Simulation summary

Task: estimate the r²SCAN+rVV10 result for polar orthorhombic (Pca21) Hf0.5Zr0.5O2 with Mg on 3.12% of the cation sites and compensating vacancies on 1.56% of the O sites ((001) epitaxial film, +1% biaxial strain, alloy modeled by one Zr16Hf15MgO63 SQS).
Answer: mean interatomic distance from Mg to its bonded neighbors 2.101 Å